crystal	system	functional	remark	energy of molecular adsorption, with negative values meaning bound [eV]
amorphous SiO2 with 4.1 OH per 100 Å² of surface	MoO2Cl2 adsorbed on a full inhibitor layer of (dimethylamino)trimethylsilane (bound by SiMe3(NMe2) + H* → SiC3H9* + C2H7N; 2.8 per nm²), less one molecule per cell,, lateral cell area: 1.45 nm²	rev-vdW-DF2//r2SCAN+rVV10	not checked against measurements; one patch of a glass that a learned potential made; the slab has a lower form	-0.35